DFT results

Sc3BiSe6 (space group #6) by HSE06+D3(BJ) -> enthalpy of formation -1.55 eV/atom
BiTeF (space group #186) by PET-MAD-S 1.6 (machine-learned potential) (remark: without LO-TO splitting) -> maximum zone-center phonon frequency (no LO-TO splitting) 213 1/cm
Sn3HgPb2Se6 (space group #12), -2% uniaxial strain along [010] by DFT-PBEsol -> strain energy 1.374 meV/atom, uniaxial stress (tension positive) -0.733 GPa
Al6N2P2SbAs (space group #1) by optB88-vdW -> mean density of states in a window of roughly ±0.4 eV centred on EF 0.070 states/eV per atom
rhombohedral BaBiO3 (space group R-3), +0.75% biaxial strain in the (11-20) plane by r2SCAN+rVV10 -> half-trace of the in-plane stress tensor (compression negative) 0.617 GPa
ScCsGeBr6 (space group #149), +3% shear strain between [11-20] and [0001] by AM05 -> calculated smallest direct gap 2.755 eV
MgRb2GeTe4 (space group #121) by DFT-r2SCAN (remark: without LO-TO splitting) -> maximum zone-center phonon frequency (no LO-TO splitting) 265 1/cm
InCu2 (space group #15) by r2SCAN+SOC -> mean density of states in a window of roughly ±0.2 eV centred on EF 0.272 states/eV per atom
L21 GaNi2Hf, on the lattice of TiNi2Ga by TPSS -> mean density of states in a window of roughly ±0.2 eV centred on EF 0.661 states/eV per atom, avg. Fermi velocity vF 3.541 10⁵ m/s, largest local spin magnetic moment μ_spin 0.000 μ_B
V2TaC (space group #63) by DFT (LDA) -> calculated bandgap 0.00 eV
Ta5Cu (space group C2/m) by PET-OMat-S (machine-learned potential) -> lowest zone-center optical phonon frequency (negative if imaginary) 82.69 1/cm
ordered In0.6Al0.4N (space group #119) by DFT-r2SCAN -> Debye temperature (elastic) 504.9 K